{"compound": "the gas-phase reaction GaMe2(OiPr) → GaHMe2 + Me2CO", "method": "ωB97M-V//PBE0-D3(BJ)", "remark": "not checked against measurements; the saddle lies below the separated products", "ΔH^‡(298 K), single step [kJ/mol]": 116.1, "Gibbs activation energy of the one-step reaction at 298 K and 1 bar [kJ/mol]": 121, "Gibbs activation energy of the one-step reaction at 500 K and 1 bar [kJ/mol]": 123, "Gibbs activation energy of the one-step reaction at 700 K and 1 bar [kJ/mol]": 124}
{"compound": "amorphous phase of In-Ga-Zn-O with 2:2:1 cation stoichiometry", "system": "O atom (bonded to 1 In, 1 Ga and 1 Zn; to 1 In, 1 Ga and 2 Zn without the defect; 3.08 Å from the defect) at interstitial H (charge -1; as H on metal; nearest metals Ga at 1.6 Å, Ga at 2.4 Å, Zn at 2.5 Å, Zn at 3.0 Å and In at 3.5 Å)", "method": "DFT (r2SCAN)", "remark": "such values missed their lab check; a learned potential made the glass; usually not the lowest form at this charge; includes a lasting rearrangement of the glass", "¹⁷O quadrupole coupling constant (C_Q) [MHz]": 5.11, "asymmetry η_Q of the quadrupole coupling tensor": 0.39}
{"compound": "amorphous phase of In-Ga-Zn-O with 1:1:4 cation stoichiometry", "system": "O atom (bonded to 1 In and 3 Zn; 3.87 Å from the defect) at interstitial H (charge +1; as a hydroxyl; nearest metals Ga at 2.4 Å, Zn at 2.6 Å, In at 2.6 Å, Ga at 3.1 Å and Ga at 3.5 Å)", "method": "LAK on r2SCAN geometries", "remark": "such values missed their lab check; a learned potential made the glass; the sign means little, as η is near 1", "¹⁷O quadrupole coupling constant (C_Q) [MHz]": -2.27}
{"compound": "additional sodium atom in the amorphous SiO2 matrix", "system": "charge +1, Fermi level at mid-gap, mean over cells' lowest sites", "method": "PBEsol on r2SCAN geometries", "remark": "not checked against measurements; a learned potential made the glass", "solution energy with respect to elemental bulk Na [eV]": -1.65, "dissolution energy with respect to a free Na atom [eV]": -2.80}